DFT results

When BaSr3Cu8O16 (space group Cmmm) (temperature: 300) is calculated with Boltzmann equation in r2SCAN, the mean lattice thermal conductivity at 300 K by the Boltzmann equation in r2SCAN is 10.71 W/(m K), the lattice thermal conductivity in r2SCAN at 300 K in the worst direction is 2.52 W/(m K), the ratio of the lattice thermal conductivity in r2SCAN at 300 K in the best direction to that in the worst is 10.4 and the mean width of the phonons, as a share of their frequency, in r2SCAN at 300 K is 1.8 %.
We ran DD-r2SCANH with spin-orbit coupling on Ac₃GaO₆ (space group No. 14) and found that its calculated band gap is 5.84 eV.